DFT results

compound  case  method  remark  result
unsupported (001) nanosheet comprising 6 cationic layers of antipolar Pbca-ZrO2  planes indexed using lattice constants 10.1, 5.3, 5.1 Å, after adsorption of 5 H2O on each face of the 53 Å² cell  one-shot HSE06 on r2SCAN+rVV10 orbitals and geometries  not checked against measurements; some molecules are loosely bound and turn easily; sensitive to the arrangement of H; the k-mesh can miss a band edge  ionization potential (IP) at the face with the higher vacuum level 7.36 eV; ionization potential (IP) at the face with the lower vacuum level 6.32 eV; electron affinity of the surface with the higher vacuum level 1.74 eV; χ (surface with lower E_vac) 0.71 eV; theoretical band gap E_g (counting any surface states) 5.6 eV
the reaction MoF5* → MoF4* + F* on Mo(110) precovered with 23.2 B per nm²  1.12 nm² cell  rev-vdW-DF2  this method missed its lab check on clean surfaces' barriers; a ligand has nearly left the adsorbed molecule; the saddle has no imaginary mode on a rigid slab  activation energy from the adsorbed reactant 0.07 eV
bilayer-stepped 4H-SiC(0001) surface covered with adsorbed hydrogen  band of the Si-H stretch of SiH bonded to three C (one mode per cell) at the reacting site before the step H* + H* → H2(g) (at an atom of a step's edge and the lower terrace's nearest (C-H and Si-H); with very narrow terraces), cell area 2.6 nm²  rev-vdW-DF2  -  harmonic frequency ω 2097 cm-1
appearance of F⁺ from gaseous GeF3I under electron impact (co-products: GeF2I + 2 e⁻)  -  CCSD(T)//ωB97X-D3(BJ)  not checked against measurements  reaction threshold energy from thermochemistry at 0 K 22.55 eV
amorphous InGaZnO4 of low density (4.75 g/cm³)  O atom (bonded to 2 In and 2 Zn; 3.51 Å from the defect) at an O vacancy (charge 0; the missing O was bonded to 3 In and 1 Ga; nearest metals In at 2.0 Å, Ga at 2.0 Å, In at 2.2 Å, In at 2.5 Å and Zn at 3.5 Å)  LAK on r2SCAN geometries  such values missed their lab check; a learned potential made the glass  C_Q(¹⁷O) 2.39 MHz
interstitial Ca solute atom in hydrogenated amorphous silicon carbonitride SiCN:H (39% H)  charge state q = 0, lowest-energy site per supercell, averaged over supercells  r2SCAN meta-GGA  the glass is a bond-switching model  Bader partial charge of calcium 1.53 e; total spin moment of the cell 0 μB
EtCp adsorbed on Co(0001)  -  optB88-vdW//rev-vdW-DF2  the same calculation in rev-vdW-DF2 missed its lab check  energy of formation from CH4(g) and H2(g) 5.38 eV
amorphous Al2O3 with 7.2 OH per nm²  MoCl5 adsorbed on a full inhibitor layer of butyl(dimethylamino)dimethylsilane (bound by SiMe2(nBu)(NMe2) + H* → SiC6H15* + C2H7N; 2.7 per nm²), 1.11 nm² cell  transition-state theory on rev-vdW-DF2//r2SCAN+rVV10  not checked against measurements; one patch of a glass that a learned potential made; the slab has a lower form; with estimated vibrations  log10 of the first-order rate constant for molecular desorption in s⁻¹ at 250 °C 12.4